Simulation summary

crystal; space group; case; method; result
Ba2ScBiNb2O9; Cmmm; -; r²SCAN; "reflectance (589 nm) 3.943 %; index of refraction n for 589 nm light 1.451; extinction coefficient at 589 nm 0.188; index of refraction n for 193 nm light 1.808; extinction coefficient at 193 nm 1.259"
HfCs₂Br₅I; I4mm, #107; +2% biaxial strain parallel to (110), zero out-of-plane strain; HSE06; calculated bandgap 3.92 eV